Simulation summary

HSE06-D3(BJ)//r2SCAN+rVV10 gives the reaction H2O(g) → OH* + H* (dissociative adsorption) at the two atoms of one dimer (bare Ge and bare Ge) on 2×1-reconstructed clean Si(001) (2.36 nm² slab cell) (remark: not checked against measurements; the adsorbed state is at another site) an adsorption energy of the reactant before it reacts (negative values mean binding) of -0.87 eV.
HSE06 gives Cl_O in free-standing monolayer SnO a most stable charge state for E_F at midgap of 1 e, a most positive stable charge state of 1 e and a minimum stable defect charge q_min of -1 e.
r2SCAN+rVV10 gives a Cl atom (bonded to Ta; accepting an H bond from N; one of 5 alike) of intact adsorbed TaCl5 on a-Si3N4 with 4.3 NH2/nm² and 4.3 NH/nm² (adsorption density 0.86 nm⁻²) (remark: one small patch, and a learned potential made the glass; the surface is metastable, as it has a lower form; a bond of the surface opens) a length of the Cl–Ta bond of 2.45 Å, a H···A contact length of the accepted hydrogen bond (D = N) of 2.17 Å and a height relative to the topmost heavy atom of the surface before adsorption of 1.0 Å.
r2SCAN+rVV10 gives the reaction O-H* + Ta(NMe2)5 → O-Ta(NMe2)4* + HNMe2 (Ta(NMe2)5 = pentakis(dimethylamido)tantalum) at a full inhibitor layer of bis(dimethylamino)dimethylsilane (bound by SiMe2(NMe2)2 + H* → SiC4H12N* + C2H7N; 0.7 per nm²) on methylated a-SiO2 slab modeling SiOCH, bearing 2.8 Si-CH3 groups and 1.4 OH groups per nm² (lateral cell area: 1.45 nm²) (remark: not checked against measurements; one patch of a glass that a learned potential made; the slab may have a lower form) a ΔE_r for forming the adsorbed products from the non-interacting reactants of -1.04 eV and a ΔE_r for non-interacting reactants going to non-interacting products of -0.59 eV.
HSE06-D3(BJ)//r2SCAN+rVV10 predicts that the reaction Hf* + THF(g) → Hf(THF)* at a top Hf atom (originally bonded to 4 O and 3 Cl) on chlorinated monoclinic HfO2(-111) surface at a Cl coverage of 9.2 nm⁻² (lateral cell area of 1.31 nm²) (remark: not checked against measurements; includes the strain of a crowded layer; may include a rearrangement of the surface) has a reaction energy of ligand uptake of -1.19 eV.
optB88-vdW//r2SCAN+rVV10 predicts that tricarbonyl(trimethylenemethane)ruthenium adsorbed on a full inhibitor layer of acetic acid (bound by AcOH → C2H3O2* + ½ H2; 5.6 per nm²), less one molecule per cell, on clean TiN(100) (lateral cell area: 1.78 nm²) (remark: not checked against measurements) has a molecular adsorption energy, E(surface + molecule) − E(surface) − E(molecule) of -1.15 eV.
r2SCAN ΔSCF on HSE06 geometries gives a Ga atom (bonded to 4 O at 1.84 to 1.90 Å; 2.0 Å into the amorphous InGaZnO4 from the interface) in a stack of amorphous InGaZnO4 with an amorphous SiO2 overlayer (remark: atoms' shifts narrowly missed their lab check; one small model of the interface) a ΔBE(Ga 2p) vs. the amorphous InGaZnO4 interior mean of -0.19 eV.
r2SCAN+rVV10 predicts that polar orthorhombic (Pca21) HfO2 with uncompensated vacancies on 3.12% of the O sites ((001) film at -2% biaxial strain, Hf32O62 cell) (remark: not checked against measurements) has a one third of the trace of the static dielectric tensor at fixed strain of 20.0, a through-thickness static dielectric constant at fixed strain of 20.9, a mean optical dielectric constant of 5.08, a static dielectric constant along the long a axis at fixed strain of 17.9, a static dielectric constant along b at fixed strain of 21.1 and a static dielectric constant parallel to the polarization axis c at constant strain of 20.9.
transition-state theory on r2SCAN+rVV10 predicts that the reaction Hf(NMe2)4 → C8H23HfN4* + H* (by C-H scission; Hf(NMe2)4 = tetrakis(dimethylamido)hafnium) at a full inhibitor layer of butanoic acid (bound by nPrCOOH → C4H7O2* + ½ H2; 6.3 per nm²), less one molecule per cell, on clean Ru(0001) (1.57 nm² periodic slab, gas held at 10 Pa) (remark: not checked against measurements; a product has no bond to the surface, and might desorb; assumes that the H is carried off; with estimated vibrations) has a log10 of the site-normalised net rate (s⁻¹) at 150 °C, parallel reactions not considered of -25.1, a log10 of the site-normalised net rate (s⁻¹) at 250 °C, parallel reactions not considered of -21.6 and a log10 of the site-normalised net rate (s⁻¹) at 350 °C, parallel reactions not considered of -19.2.
r²SCAN predicts that an O atom (bonded to 2 Ga and 1 Zn; to 2 Ga and 2 Zn without the defect; 2.62 Å from the defect) at an O vacancy holding one H (charge +1; as H on metal; the missing O was bonded to 1 In, 1 Ga and 1 Zn; nearest metals Ga at 1.8 Å, Zn at 1.9 Å, In at 2.2 Å, Zn at 3.2 Å and Ga at 3.2 Å) in amorphous InGaZnO4 generated with a cooling rate of 270 K/ps (remark: such values missed their lab check; a learned potential made the glass) has a ¹⁷O quadrupolar coupling constant C_Q of 5.81 MHz and a η_Q of 0.33.
RPBE on r2SCAN geometries predicts that Ag in solid solution in Cu-Al compound CuAl2 (I4/mcm, no. 140) (chemical potentials bounded by the elemental phases or spontaneous vacancy formation, competing compounds not considered) (remark: the same calculation in r2SCAN missed its lab check) has a Cu-rich equilibrium activation enthalpy of diffusion via V_Al, with its most stable site as the zero of energy of 1.44 eV and an Al-rich equilibrium activation enthalpy of diffusion via V_Al, with its most stable site as the zero of energy of 1.90 eV.
DD-PBE0 on HSE06 geometries gives the Cl-H pair (Cl_C–H_i) in 4H-SiC (P63mc, no. 186) (4H polytype, charge -1, spin 1/2, on the hexagonal site of C, about C1 symmetry, nucleus: Cl with 3 Si at 2.15 to 2.47 Å, part of the defect, 2.47 Å from the atom with the most spin) an eQV_zz/h for ³⁵Cl of -18.8 MHz and a local spin population from Voronoi analysis of 0.020 electrons.
r2SCAN+rVV10 gives rutile TiO2 with 1 Zr for Ti in 8 formula units ((001) film at -2% biaxial strain, space group C2/m) (remark: not checked against measurements) an O contribution to the valence band maximum of 0.99 and a Ti contribution to the conduction band minimum of 0.95.
scalar-relativistic r2SCAN predicts that the Hf + Bi system (two neutral atoms in free space) (lowest-energy spin-unrestricted solution found) has a number of excess majority-spin electrons at a distance of 1 Å of 1, a number of excess majority-spin electrons at a distance of 1.1 Å of 3, a number of excess majority-spin electrons at a distance of 1.2 Å of 3, a number of excess majority-spin electrons at a distance of 1.3 Å of 3, a number of excess majority-spin electrons at a distance of 1.4 Å of 3 and a number of excess majority-spin electrons at a distance of 2 Å of 1.
optB88-vdW//rev-vdW-DF2 gives the reaction Ni(Cp)* → Ni* + (Cp)* on Ni-terminated δ-Ni2Si(100) (axes b < a < c) (remark: the same calculation in rev-vdW-DF2 missed its lab check; the saddle has no imaginary mode on a rigid slab) a forward activation barrier from the adsorbed reactant of 0.58 eV.
transition-state theory on rev-vdW-DF2//r2SCAN+rVV10 gives the reaction EtOH → OEt* + H* (by O-H scission; EtOH = ethanol) on bare Pt(111) (1.07 nm² cell, gas at 10 Pa) (remark: this method missed its lab check on sticking probabilities; assumes that the H is carried off; its electronic state is in doubt; with estimated vibrations) a log10 of the site-normalised net rate (s⁻¹) at 150 °C, parallel reactions not considered of -0.8, a log10 of the site-normalised net rate (s⁻¹) at 250 °C, parallel reactions not considered of -0.6, a log10 of the site-normalised net rate (s⁻¹) at 350 °C, parallel reactions not considered of -0.5 and a log10 of the site-normalised net rate (s⁻¹) at 450 °C, parallel reactions not considered of -0.4.
transition-state theory with Eckart tunneling on PBE0-D3(BJ)//ωB97X-D3(BJ) gives the protolytic elimination of HI from HfI4 + HCl to form HfClI3 in the gas phase (remark: the same calculation in ωB97M-V missed its lab check on rates) a log10 of the high-pressure-limit rate constant (cm³ molecule⁻¹ s⁻¹) at 100 °C of -14.7, a log10 of the high-pressure-limit rate constant (cm³ molecule⁻¹ s⁻¹) at 200 °C of -14.2, a log10 of the high-pressure-limit rate constant (cm³ molecule⁻¹ s⁻¹) at 300 °C of -13.8 and a log10 of the high-pressure-limit rate constant (cm³ molecule⁻¹ s⁻¹) at 400 °C of -13.5.
PBEsol gives interstitial Li diffusion in gallium arsenide GaAs (path: the lowest for long-range travel, charge +1) (remark: a rival form or path lies close; the same calculation in r2SCAN missed its lab check) a lowest principal component of the activation elastic dipole tensor, transition state minus the orientation average of the ground state (positive if the crystal expands) of -0.6 eV, a middle principal value of the elastic dipole difference between the transition state and the orientational average of the ground state, positive for expansion of 1.8 eV and a largest eigenvalue of ΔP_ij = P_ij(saddle) − ⟨P_ij(ground state)⟩ averaged over orientations (positive for lattice expansion) of 1.8 eV.
detailed balance with unit sticking on RPBE//rev-vdW-DF2 gives Al(CH3)ClI adsorbed on Al-terminated γ-TiAl(110) (remark: the same calculation in rev-vdW-DF2 missed its lab check on binding energies; some starts fell apart, so it may be short-lived) a log10(k_des/s⁻¹) at 200 °C of 7.9, a log10(k_des/s⁻¹) at 300 °C of 9.5 and a log10(k_des/s⁻¹) at 400 °C of 10.7.
r2SCAN+rVV10//rev-vdW-DF2 predicts that SiH3CH3* dissociation to CH3* and SiH3* on the Si termination of ZrSi2(021) (c < a < b setting) (remark: not checked against measurements) has a ΔE_rxn (species adsorbed separately) of -1.48 eV.
r2SCAN+rVV10//rev-vdW-DF2 gives the reaction cyclo[CH(SiH)CHCHCHCH]* → cyclo[CH(Si)CHCHCHCH]* + H* on Co/Si-terminated CoSi(100) (remark: not checked against measurements; the slab's lower magnetic state isn't used) a ΔE_rxn (species adsorbed separately) of 0.36 eV.
LAK + Boltzmann transport with a constant mean free path predicts that CaCu2Ge2 (I4/mmm) (r2SCAN structure) (remark: the same calculation in r2SCAN missed its lab check) has an ordinary Hall effect (OHE) coefficient in a weak a-axis magnetic field at 295 K (negative for electrons) of 1.52 ×10⁻¹⁰ m³/C, a weak-field ordinary Hall constant at 295 K for a c-axis field (positive if hole-like) of 0.105 ×10⁻¹⁰ m³/C and an ordinary R_H at 295 K (low-field limit, directional average, negative if electron-like) of 1.05 ×10⁻¹⁰ m³/C.
optB88-vdW//rev-vdW-DF2 predicts that the reaction 5 Ni(acac)2(g) + 13 Al(C2H5)3(g) → Ni5Al3(s) + 10 Al(C2H5)2(acac)(g) + 19 C2H4(g) + 19/2 H2(g) (acac: acetylacetonate) (remark: this method missed its lab check, putting depositions too far uphill) has an electronic energy of reaction of -10.65 eV, a free energy change of the reaction at 200 °C, 1 bar of each gas of -25.00 eV, a free energy change of the reaction at 300 °C, 1 bar of each gas of -27.48 eV and a free energy change of the reaction at 400 °C, 1 bar of each gas of -29.93 eV.
r2SCAN+rVV10 gives antipolar orthorhombic (Pbca) ZrO2 with Si on 12.5% of the cation sites (stress-free, one quasi-random Zr28Si4O64 cell) an effective number of nearest neighbors of Si of 4.4, an average bond distance of Si to its bonded neighbors of 1.717 Å, an effective number of nearest neighbors of Zr of 6.6, an average bond distance of Zr to its bonded neighbors of 2.142 Å, an effective number of nearest neighbors of O of 2.8 and an average bond distance of O to its bonded neighbors of 2.033 Å.
DD-RSH-CAM predicts that Er on Hf's site in HfZrO4 (P-1) (an ordered alloy) (remark: this method missed its lab check) has a highest stable charge state of 1 e and a lowest stable charge state q of -1 e.
PBE0-D3(BJ)/SMD//B3LYP-D4 gives Zr-O bond breaking by HF(aq) in ZrO2 modeled as a ZrF3-OZr(OH)3 cluster (3 additional explicit water molecules, 1 M etchant, pathway in which the metal first binds the incoming group) (remark: this method missed its lab check; includes the metal's uptake of water; the metal may hold too few waters; forms with a further bridge, which can be much lower, were left out) a relative Gibbs energy of the pre-reactive complex (25 °C, separated reactants as zero) of -69.8 kJ mol⁻¹, a G(TS1) − G(separated reactants) for Zr–F bond formation with H transfer at 25 °C of -37.8 kJ mol⁻¹, a G_rel of the intermediate after coordination of a new non-water ligand to the metal and before bond cleavage (25 °C, reference: separated reactants) of -115.7 kJ mol⁻¹, a Gibbs free energy of TS2 (Zr–O bond cleavage) relative to the separated reactants at 25 °C of -65.7 kJ mol⁻¹ and a Gibbs free energy of the product complex relative to the separated reactants at 25 °C of -76.8 kJ mol⁻¹.
HSE06-D3(BJ)//r2SCAN+rVV10 gives the reaction N-H* + HfCl4 → N-HfCl3* + HCl (first ligand exchange) on AlN(10-10) with Al-NH2 and N-H surface groups, one on each top Al and N atom (0.93 nm² slab cell) (remark: not checked against measurements; other bonds change too) an energy change on going from the separated reactants to the separated products of -0.72 eV, an energy of the adsorbed products relative to the separated reactants, before desorption of -2.03 eV and a desorption energy of the gas-phase product of 1.31 eV.
PBEsol predicts that the 8-formula-unit BaTiO3 perovskite supercell with 2 Zr substituted for Ti (one quasi-random cell, stress-free, space group Cm, pseudocubic axes a ≤ b ≤ c, single domain at 0 K and fixed strain) (remark: the same calculation in r2SCAN+rVV10 missed its lab check; the cell is polar, so this may be a frozen ferroelectric's response) has a mean zero-frequency dielectric permittivity ε(0) of 44.3, a static relative permittivity along the a axis of 52.3, a static permittivity in the b direction of 52.3 and a static permittivity parallel to the c axis of 28.5.
r2SCAN+rVV10 gives a Pbcn ZrO2 (010) slab in vacuum (4 cation layers) (hkl relative to a 5.0 Å × 5.6 Å × 5.2 Å cell, unpassivated) (remark: not checked against measurements; the Pbcn crystal isn't quite a minimum; it may have no barrier to the lower form; only metastable) a γ_surf (mean of both faces) of 2.81 J m-2, a relative energy ΔE referenced to monoclinic P21/c bulk of 1286.9 meV per cation, an E_rel with respect to the lowest minimum located for this film of 559 meV per cation and a magnitude of the vacuum potential step across the slab of 0.01 eV.
r2SCAN+rVV10 gives initially unpassivated cubic TaN(100) with fluorine adsorbed to an areal density of 20.8 atoms/nm² (lateral cell area of 0.77 nm²) (remark: a rebuilt layer, which a real surface needn't reach; r2SCAN+rVV10's magnetism here may be an artefact; the slab may be too thin; the starting surface has a lower form) a φ of 5.84 eV and a work function shift with respect to the unmodified surface of 2.72 eV.
PBEsol ΔSCF on r2SCAN+rVV10 geometries predicts that a Si atom (in SiH; bonded to H, and to O and 2 Ir of the surface) of reacted SiH2 (split into SiH (on Ir and O) and H (on Ir)) on 0.25 ML O(fcc)/Ir(111)-(2×2) (adsorption density 0.98 nm⁻²) (remark: not checked against measurements; other products may be lower) has a silicon 2p3/2 core-electron binding energy shift (ΔCEBE) from Si bonded to 2 H in gaseous SiH2, after addition of the work function of the surface without adsorbate of -2.85 eV.
LDA predicts that cadmium-doped Hf0.5Zr0.5O2, antipolar orthorhombic phase (Pbca), 3.12% of cation sites doped, 1.56% of oxygen sites vacant as compensation (cell and ions relaxed to zero stress, single Zr16Hf15CdO63 SQS cell) (remark: not checked against measurements) has a relative energy (polar Pca2_1 phase = 0) of -13.5 meV per formula unit.